First-principles data

When the calcium zinc oxide CaZn7O12 (Im-3) (+2% biaxial strain in the (001) plane) is calculated with DFT (r2SCAN), the density is 5.484 g/cm³, the mean distance to the nearest neighbour is 1.952 Å, the shortest distance from Zn to its first shell of neighbours is 1.893 Å, the longest distance from Zn to its first shell of neighbours is 2.036 Å and the strain normal to the (001) plane is -2.197 %.
We ran DFT (r2SCAN) on SrLaScO4 (I4mm) and found that its density is 5.453 g/cm³, its mean distance to the nearest neighbour is 2.150 Å, its lattice constant a is 4.031 Å, its lattice constant c is 12.57 Å and its mean distance from the Sc site to its 6 nearest neighbours is 2.068 Å.
We ran DFT (r2SCAN) on intermetallic WCrPt2 (Cmmm) (remark: not the ground state) and found that its density is 17.35 g/cm³, its mean distance to the nearest neighbour is 2.736 Å, its lattice constant a is 5.471 Å, its lattice constant b is 7.905 Å, its lattice constant c is 2.771 Å and its mean distance from the Cr site to its 12 nearest neighbours is 2.767 Å.
When Co (hexagonal, P63/mmc) is measured, the density is 8.9 g/cm³ (298 K). When cobalt (Co) (Pm-3n) is calculated with DFT (r2SCAN), the density is 8.956 g/cm³, the mean distance to the nearest neighbour is 2.284 Å, the lattice constant a is 4.438 Å and the mean distance from the Co site to its first shell of neighbours is 2.557 Å.
We ran DFT (r2SCAN) on In3Ga2N2As3 (Cm) and found that its density is 6.007 g/cm³, its mean distance to the nearest neighbour is 2.225 Å, its lattice constant a is 13.03 Å, its lattice constant b is 3.841 Å, its lattice constant c is 9.440 Å and its β of the conventional cell is 120.5 °.
When intermetallic LiNi2 (Fd-3m) is calculated with DFT-PBEsol, the density is 5.816 g/cm³, the mean distance to the nearest neighbour is 2.458 Å, the lattice constant a is 6.573 Å and the mean distance from the Ni site to its 6 nearest neighbours is 2.324 Å.
When Fe6N (P-31m) is calculated with DFT-PBEsol, the density is 8.155 g/cm³, the mean distance to the nearest neighbour is 1.865 Å, the lattice constant a is 4.424 Å, the lattice constant c is 4.194 Å and the mean distance from the Fe site to its first shell of neighbours is 1.865 Å.
We ran DFT-PBEsol on intermetallic MnZn (P4/mmm) and found that its density is 7.832 g/cm³, its mean distance to the nearest neighbour is 2.593 Å, its lattice constant a is 2.690 Å, its lattice constant c is 3.526 Å and its mean distance from the Mn site to its 12 nearest neighbours is 2.625 Å.
We ran DFT (r2SCAN) on the strontium yttrium chloride SrY2Cl8 (P4/mmm) and found that its density is 3.062 g/cm³, its mean distance to the nearest neighbour is 2.830 Å, its lattice constant a is 6.573 Å, its lattice constant c is 6.891 Å and its mean distance from the Cl site to its 8 nearest neighbours is 3.117 Å.
We ran DFT-PBEsol on ordered Y2Te0.75Se0.25 (Amm2) and found that its density is 6.360 g/cm³, its mean distance to the nearest neighbour is 3.034 Å, its lattice constant a is 6.027 Å, its lattice constant b is 6.027 Å, its lattice constant c is 16.86 Å and its mean distance from the Y site to its first shell of neighbours is 3.086 Å.
When PbGeSO6 (P312) is calculated with DFT (r2SCAN), the density is 6.265 g/cm³, the mean distance to the nearest neighbour is 1.801 Å, the lattice constant a is 4.774 Å, the lattice constant c is 5.478 Å and the mean distance from the S site to its 6 nearest neighbours is 1.684 Å.
We ran DFT (r2SCAN) on TlAgMnSnCl6 (R3) and found that its density is 4.340 g/cm³, its mean distance to the nearest neighbour is 2.626 Å, its lattice constant a is 7.206 Å, its lattice constant c is 17.83 Å and its mean distance from the Cl site to its first shell of neighbours is 2.794 Å.
When the hafnium platinum selenide HfPtSe4 (P1) (Cm order with 33% unlike pairs) is calculated with rev-vdW-DF2, the density is 7.928 g/cm³ and the mean distance to the nearest neighbour is 2.583 Å.
We ran DFT-PBEsol on intermetallic Hf5Mo4Fe (P4/mmm) and found that its density is 12.86 g/cm³, its mean distance to the nearest neighbour is 2.805 Å, its lattice constant a is 3.236 Å, its lattice constant c is 16.43 Å and its mean distance from the Hf site to its first shell of neighbours is 2.911 Å.
We ran DFT (r2SCAN) on ordered Zr0.75Ti0.25Sb0.5As0.5 (P-6m2) (P3m1 order with 15% unlike pairs) and found that its density is 6.870 g/cm³, its mean distance to the nearest neighbour is 2.716 Å, its lattice constant a is 3.891 Å and its lattice constant c is 26.35 Å.
When intermetallic Mn3PtNi2 (Cmmm) is calculated with DFT-PBEsol (remark: not the ground state), the density is 10.32 g/cm³, the mean distance to the nearest neighbour is 2.524 Å, the lattice constant a is 3.973 Å, the lattice constant b is 11.86 Å, the lattice constant c is 3.260 Å and the mean distance from the Mn site to its 12 nearest neighbours is 2.645 Å.